Computed values

We ran r2SCAN meta-GGA on SrNi₂Si in Pmmn and found that its magnetization M is 0.00 μB per atom. We ran r2SCAN meta-GGA on BaSnNbN3 in P212121 and found that its magnetization M is 0.00 μB per atom. When LaYSc₂O₆ in P4₂mc is calculated with r2SCAN meta-GGA, the magnetization M is 0.00 μB per atom. When LiZr2N3 in P-3m1 is calculated with HSE06 hybrid DFT, the magnetization M is 0.00 μB per atom.